{"formula": "adsorbate-free Mo(110)", "case": "surface Mo atom (bonded to 10 Mo, and to Al of the adsorbate; level with the adsorbate-free surface's top heavy atom; one of 2 alike) beside the adsorbed product of the step AlMe2* → AlMe* + Me* (earlier: AlMe3 monomer dissociates at its bond to Me), adsorbed at a surface density of 0.89 × 10¹⁴ per cm²", "xc": "r2SCAN+rVV10", "remark": "the product may have lower forms", "lower end of the Mo–Mo bond-length range [Å]": 2.62, "longest Mo–Mo bond length [Å]": 3.25, "r(Mo_surf–Al_ads) [Å]": 2.57}